First-principles data

We ran r2SCAN on Y7Al24CrO48 (C2) and found that its formation enthalpy is -3.38 eV atom⁻¹.
We ran r²SCAN+U+rVV10 on a (010) slab of LiMo2O4 (Imma) and found that its specific surface energy is 1.46 J m⁻².